Computed values

oxygen vacancy in TaN(001)/a-SiO2/TaN(001) stack with 4.0 extra O atoms per nm², 2.0 angstrom from the electrode's outer atomic plane at interface no. 2, bonding partners 1 Si and 1 Ta, 8.0×10¹³ per square centimetre / DFT-PBEsol (remark: one site in one model; in the electrode's N vacancy, the O ends in a void beside the site; not checked against measurements) / O scavenging energy, site to electrode interstitial (negative if favorable): 4.70 eV / gettering energy of this site's O at pre-existing N vacancies in the electrode (negative = favorable): 4.14 eV